{"formula": "In3AlSb3P", "sg": "P3m1", "xc": "PBEsol", "volume [Å³/atom]": 31}
{"formula": "Ta5AgIn4", "sg": "P4/mmm", "xc": "r2SCAN", "volume [Å³/atom]": 19}
{"formula": "ZrTiSe3Te", "sg": "Cm", "case": "(100) in-plane biaxial strain of -2%", "xc": "rev-vdW-DF2", "volume [Å³/atom]": 24}
{"formula": "Ca4N2ClI", "sg": "R-3m", "xc": "r2SCAN", "volume [Å³/atom]": 21}
{"formula": "Y2LuZn6Al6", "sg": "Fmmm", "xc": "r2SCAN", "volume [Å³/atom]": 18}
{"formula": "La5Bi4Sb", "sg": "Immm", "xc": "r2SCAN", "volume [Å³/atom]": 37}
{"formula": "LuBiO2", "sg": "R-3m", "case": "-1.5% uniaxial strain along [0001]", "xc": "SevenNet-l3i5 (machine-learned potential)", "volume [Å³/atom]": 17}
{"formula": "Ga2Al2NP3", "sg": "P3m1", "xc": "r2SCAN", "volume [Å³/atom]": 18}